Formula & Case & Theory & Remark & Result \\
\hline
Si$_{3}$N$_{4}$ on the polar planes of GaN & Si dangling bond (backed by three N) (charge -1; 5.2 Å into the amorphous Si3N4 from the interface at the N face (000-1) of GaN; nearest its centre are Si at 0.0 Å, N at 1.8 Å and N at 1.8 Å) in a stack & PBEsol on HSE06 geometries & atoms' shifts narrowly missed their lab check; one small model of the interface & defect-induced initial-state Si 2p CLS of a single atom at 0.0 Å from the centre of the defect -1.24 eV; defect-induced N 1s core-level binding energy shift (initial-state approximation, mean of 2 atoms at 1.8 Å from the defect centre) -0.70 eV; defect-induced initial-state N 1s CLS of a single atom at 1.9 Å from the centre of the defect -1.04 eV; defect-induced initial-state Si 2p CLS of a single atom at 2.5 Å from the centre of the defect -0.61 eV; defect-induced initial-state Si 2p CLS of a single atom at 2.7 Å from the centre of the defect -0.50 eV; defect-induced initial-state Si 2p CLS of a single atom at 2.9 Å from the centre of the defect -0.56 eV \\
SiO$_{2}$ on the polar planes of GaN & O vacancy (charge +2; 2.5 Å into the amorphous SiO2 from the interface at the Ga face (0001) of GaN; nearest its centre are Si at 2.1 Å, O at 2.3 Å and O at 2.4 Å) in a stack & PBEsol on HSE06 geometries & atoms' shifts narrowly missed their lab check; one small model of the interface; a bond of the stack has broken; this charge may be bound only by the small cell & defect-induced initial-state Si 2p CLS of a single atom at 2.1 Å from the centre of the defect 2.55 eV; defect-induced initial-state O 1s CLS of a single atom at 2.3 Å from the centre of the defect 1.02 eV; defect-induced initial-state O 1s CLS of a single atom at 2.4 Å from the centre of the defect 2.29 eV; defect-induced initial-state O 1s binding-energy shift for one atom 2.6 Å from the defect center (lower-valued of 2 site types at that distance) 0.98 eV; initial-state O 1s core-level shift (CLS) in binding energy due to the defect for a single atom at 2.6 Å from its centre (higher in value of 2 inequivalent sites there) 2.29 eV; defect-induced initial-state Si 2p CLS of a single atom at 2.6 Å from the centre of the defect 0.46 eV \\
bilayer model 2 of a-SiO$_{2}$ on top of a-InGaZnO$_{4}$ & Ga vacancy with added H (charge 0; 1.3 Å into the amorphous InGaZnO4 from the interface; nearest its centre are O at 0.9 Å, H at 1.1 Å and In at 1.6 Å) in a stack & PBEsol on HSE06 geometries & atoms' shifts narrowly missed their lab check; one small model of the interface; includes a wider rearrangement of the stack; atoms move off their sites & defect-induced initial-state Si 2p CLS of a single atom at 3.4 Å from the centre of the defect -0.13 eV; defect-induced initial-state O 1s CLS of a single atom at 3.5 Å from the centre of the defect 0.68 eV; defect-induced initial-state O 1s CLS of a single atom at 3.7 Å from the centre of the defect -1.48 eV; defect-induced initial-state O 1s binding-energy shift for one atom 3.8 Å from the defect center (lower-valued of 2 site types at that distance) -1.69 eV; initial-state O 1s core-level shift (CLS) in binding energy due to the defect for a single atom at 3.8 Å from its centre (higher in value of 2 inequivalent sites there) 0.25 eV; defect-induced initial-state Zn 2p CLS of a single atom at 4.1 Å from the centre of the defect 0.31 eV \\
SiO$_{2}$/Si$_{0.75}$Ge$_{0.25}$(001) strained to Si & O vacancy (charge 0; 1.8 Å into the amorphous SiO2 from the interface; nearest its centre are Si at 1.4 Å, Si at 1.4 Å and O at 2.4 Å) in a stack & PBEsol on HSE06 geometries & atoms' shifts narrowly missed their lab check; one small model of the interface; the alloy is an ordered stand-in & defect-induced initial-state Si 2p CLS of a single atom at 3.8 Å from the centre of the defect 0.08 eV; defect-induced initial-state O 1s CLS of a single atom at 3.8 Å from the centre of the defect 0.02 eV; defect-induced initial-state O 1s CLS of a single atom at 3.9 Å from the centre of the defect -0.01 eV \\
SiO$_{2}$-covered Si(001) & Si dangling bond (backed by three Si, a model of the Pb1 centre) with added Br (charge 0; at the interface; nearest its centre are Br at 1.1 Å, Si at 1.1 Å and Si at 2.6 Å) in a stack & PBEsol on HSE06 geometries & atoms' shifts narrowly missed their lab check; one small model of the interface & defect-induced initial-state Si 2p CLS of a single atom at 3.7 Å from the centre of the defect -0.01 eV; defect-induced initial-state O 1s binding-energy shift for one atom 3.8 Å from the defect center (lower-valued of 2 site types at that distance) -0.09 eV; initial-state O 1s core-level shift (CLS) in binding energy due to the defect for a single atom at 3.8 Å from its centre (higher in value of 2 inequivalent sites there) -0.03 eV; defect-induced initial-state O 1s CLS of a single atom at 3.9 Å from the centre of the defect -0.08 eV; defect-induced initial-state O 1s CLS of a single atom at 4.0 Å from the centre of the defect 0.06 eV; defect-induced initial-state O 1s CLS of a single atom at 4.1 Å from the centre of the defect 0.04 eV \\
pseudomorphic Si$_{0.5}$Ge$_{0.5}$/Si(001) & Ge vacancy (charge 0; 4.9 Å into the Si0.5Ge0.5 from the interface; nearest its centre are Ge at 2.0 Å, Si at 2.0 Å and Ge at 2.1 Å) in a stack & PBEsol on HSE06 geometries & atoms' shifts narrowly missed their lab check; one small model of the interface & defect-induced initial-state Si 2p CLS of a single atom at 4.4 Å from the centre of the defect 0.03 eV \\
HfO$_{2}$/SiO$_{2}$/strained-Si$_{0.75}$Ge$_{0.25}$(001) stack (Si in-plane lattice parameter) & Si dangling bond (backed by two Ge and one Si) with P in place of the Si (charge 0; 0.5 Å into the Si0.75Ge0.25 from the Si0.75Ge0.25/SiO2 interface at the channel's lower face; nearest its centre are P at 0.0 Å, Si at 2.3 Å and Ge at 2.3 Å) in a stack & PBEsol on HSE06 geometries & atoms' shifts narrowly missed their lab check; one small model of the interface; the alloy is an ordered stand-in & defect-induced initial-state Si 2p CLS of a single atom at 2.3 Å from the centre of the defect 0.15 eV; defect-induced initial-state Ge 2p CLS of a single atom at 2.3 Å from the centre of the defect 0.22 eV; defect-induced initial-state Ge 2p CLS of a single atom at 2.4 Å from the centre of the defect 0.22 eV; defect-induced initial-state O 1s CLS of a single atom at 3.3 Å from the centre of the defect -0.03 eV; defect-induced initial-state O 1s binding-energy shift averaged over 3 atoms 3.5 Å from the defect center (lower-valued of 2 site types at that distance) -0.09 eV; initial-state O 1s core-level shift (CLS) in binding energy due to the defect for a single atom at 3.5 Å from its centre (higher in value of 2 inequivalent sites there) -0.04 eV \\
HfO$_{2}$/SiO$_{2}$/strained-Si$_{0.5}$Ge$_{0.5}$(001) stack (Si in-plane lattice parameter) & O vacancy (charge 0; 0.1 Å into the amorphous SiO2 from the Si0.5Ge0.5/SiO2 interface at the channel's upper face; nearest its centre are Si at 1.3 Å, Si at 1.3 Å and O at 2.2 Å) in a stack & PBEsol on HSE06 geometries & atoms' shifts narrowly missed their lab check; one small model of the interface; the alloy is an ordered stand-in & defect-induced initial-state Si 2p CLS of a single atom at 4.2 Å from the centre of the defect 0.00 eV \\
(001)-oriented monoclinic HfO$_{2}$ on amorphous SiO$_{2}$ & O vacancy with added N (charge +3; 0.6 Å into the amorphous SiO2 from the interface; nearest its centre are N at 0.0 Å, O at 1.2 Å and Si at 1.9 Å) in a stack & PBEsol on HSE06 geometries & atoms' shifts narrowly missed their lab check; one small model of the interface; includes a wider rearrangement of the stack; atoms move off their sites; the atoms were relaxed in a higher electronic state & defect-induced initial-state Si 2p CLS of a single atom at 3.5 Å from the centre of the defect 0.84 eV; defect-induced initial-state Hf 4f CLS of a single atom at 3.5 Å from the centre of the defect 0.69 eV; defect-induced initial-state O 1s CLS of a single atom at 3.5 Å from the centre of the defect 0.77 eV; defect-induced initial-state Si 2p CLS of a single atom at 3.7 Å from the centre of the defect 0.82 eV \\
Al$_{2}$O$_{3}$/SiO$_{2}$ (IL)/Si(001) & Si dangling bond (backed by two Si and one O) (charge +1; 1.0 Å into the Si from the Si/SiO2 interface at the channel's upper face; nearest its centre are Si at 0.0 Å, O at 1.6 Å and Si at 2.3 Å) in a stack & PBEsol on HSE06 geometries & atoms' shifts narrowly missed their lab check; one small model of the interface & defect-induced initial-state Si 2p CLS of a single atom at 3.7 Å from the centre of the defect 0.36 eV; defect-induced Si 2p core-level binding energy shift (initial-state approximation, mean of 2 atoms at 3.8 Å from the defect centre) 0.36 eV; defect-induced initial-state O 1s CLS of a single atom at 3.8 Å from the centre of the defect 0.22 eV; defect-induced initial-state Si 2p CLS of a single atom at 3.9 Å from the centre of the defect 0.43 eV; defect-induced initial-state O 1s CLS of a single atom at 3.9 Å from the centre of the defect 0.34 eV; defect-induced initial-state Si 2p binding-energy shift averaged over 2 atoms 4.0 Å from the defect center (lower-valued of 2 site types at that distance) 0.35 eV \\